Simulation summary

TiCrBr5Cl, two-dimensional crystal by PET-OMat-S (machine-learned potential) (remark: doubtful: the cell and its end members may not have kept one structure) => mixing enthalpy ΔH_mix with respect to TiCrCl6 and TiCrBr6 in the same 2D structure 0.893 meV atom⁻¹